Calculated properties

Task: estimate the r2SCAN+D3(BJ) result for W4S3Te5 [Pm] (-1% uniaxial strain along [010]).
Answer: mean atomic volume 23.8 A^3/atom

Task: estimate the GGA-PBEsol result for MoFe2Al [Fm-3m] (on the lattice of CrFe2Al).
Answer: bulk modulus K 366 GPa